Simulation summary

At the HSE06@PBE level, InGa$_4$AlN$_6$ (Cm, #8) (+1% strain applied along the [100] axis) shows a calculated band gap of 2.87 eV. At the PET-OMat-S (machine-learned potential) level, antiperovskite Sc$_3$AlC shows a lowest optical phonon at the zone centre (negative if imaginary) of 182.9 cm⁻¹. At the PBE level, ordered Sn$_{0.125}$Ge$_{0.125}$Si$_{0.75}$ (R3m, #160) (external pressure of 2 GPa) shows a volume of 21.9 Å³/atom. At the PBE level, Mg$_2$ZnO$_3$ (P-3m1, #164) (-2.4% strain applied along the [0001] axis) shows a mean transverse strain of 0.515 %.